DFT results

At the r2SCAN meta-GGA level, orthorhombic AsLi2NaO4 [#31] shows a frequency of the strongest IR mode of 823 cm^-1, an IR intensity of the most intense mode of 466 km/mol, a combined IR intensity of all vibrational modes of 3320 km/mol and a wavenumber of the highest-lying longitudinal polar phonon of 898 cm^-1.
According to r2SCAN and HSE06, orthorhombic AlCuF6K [#62] has a frequency of the strongest IR mode of 597 cm^-1, an IR intensity of the most intense mode of 365 km/mol, a combined IR intensity of all vibrational modes of 2365 km/mol and a wavenumber of the highest-lying longitudinal polar phonon of 715 cm^-1.
According to r2SCAN meta-GGA, Pb3Ga10GeO20 [C2/m] has a frequency of the strongest IR mode of 566 cm^-1, an IR intensity of the most intense mode of 2167 km/mol, a combined IR intensity of all vibrational modes of 22411 km/mol and a wavenumber of the highest-lying longitudinal polar phonon of 802 cm^-1.
At the r2SCAN meta-GGA level, ZnGa2S4 [P-42m] shows a frequency of the strongest IR mode of 314 cm^-1, an IR intensity of the most intense mode of 921 km/mol, a combined IR intensity of all vibrational modes of 2107 km/mol and a wavenumber of the highest-lying longitudinal polar phonon of 392 cm^-1.